First-principles data

crystal & symmetry & case & functional & result \\
\hline
NbO & No. 187 & - & SCAN & DOS within ~0.2 eV of E_F 0.483 states/eV per atom; Fermi velocity averaged over the Fermi surface 6.490 10⁵ m/s \\
YbZn & No. 221 & cell parameters taken from YbPt & TPSS & DOS within ~0.2 eV of E_F 0.425 states/eV per atom; Fermi velocity averaged over the Fermi surface 7.307 10⁵ m/s \\
Mo3Ru2Cu3 & No. 155 & - & MS1 & DOS within ~0.2 eV of E_F 0.620 states/eV per atom \\
ZnSnBi2 & No. 59 & [001] axis strained uniaxially by -2% & DFT (r2SCAN) & DOS within ~0.2 eV of E_F 0.447 states/eV per atom; strain-induced change in total energy 1.658 meV atom⁻¹; axial stress under uniaxial loading (tensile positive) -0.933 GPa \\